Within HSE, As on the Hf site in m-hafnium oxide (charge -2, spin 1/2, about C1 symmetry, nucleus: Hf with 7 O at 1.96 to 2.27 Å, 3.29 Å from the atom with the most spin) (remark: this charge is never the stable one; the isotropic part lacks core polarization) is found to have a principal ¹⁷⁷Hf hyperfine value (smallest in size) of 4.34 MHz, a principal ¹⁷⁷Hf hyperfine value (middle in size) of 4.46 MHz and a principal ¹⁷⁷Hf hyperfine value (largest in size) of 7.07 MHz.